S2 Se1 Te1 W2 in Pmn2_1, #31 was studied in HSE, where its computed smallest direct band-gap energy Eg,dir equals 1.76 eV. Within HSE, sodium scandium tetrafluoride (NaScF4) in I4_1/a, #88 is found to have a computed smallest direct band-gap energy Eg,dir of 8.67 eV. Within r2SCAN+D4, sulfuryl chloride (SO2Cl2) in Fdd2, #43 is found to have a computed smallest direct band-gap energy Eg,dir of 4.36 eV. Within HSE, HfWO5 in C2/c is found to have a computed smallest direct band-gap energy Eg,dir of 4.25 eV and a volumetric mass density of 6.06 g/cc. Within r2SCAN+U, Ba2 Co1 O7 Ti2 in P-42_1m, #113 is found to have a computed smallest direct band-gap energy Eg,dir of 3.44 eV. Within HSE, zirconium triiodide (ZrI3) in Pmmn, #59 is found to have a computed smallest direct band-gap energy Eg,dir of 1.02 eV. Ag2 Ba1 Se2 in P-3m1, #164 was studied in HSEsol, where its computed smallest direct band-gap energy Eg,dir equals 1.51 eV, its volumetric mass density equals 6.60 g/cc and its energy relative to competing phases equals 6 meV per atom. Within HSE, Cs4BTe2I3 in C2/m is found to have a computed smallest direct band-gap energy Eg,dir of 3.36 eV. Ba2 O6 Pa1 Y1 in Fm-3m, #225 was studied in HSE, where its computed smallest direct band-gap energy Eg,dir equals 5.60 eV and its volumetric mass density equals 6.78 g/cc. F6 Ni1 Pb1 in R-3, #148 was studied in HSE, where its computed smallest direct band-gap energy Eg,dir equals 2.93 eV. Bi1 Br1 Ca1 O2 in P2_1/m, #11 was studied in HSE, where its computed smallest direct band-gap energy Eg,dir equals 4.87 eV. F2 Mn2 O1 Se2 Sr2 in I4/mmm, #139 was studied in HSE, where its computed smallest direct band-gap energy Eg,dir equals 3.11 eV.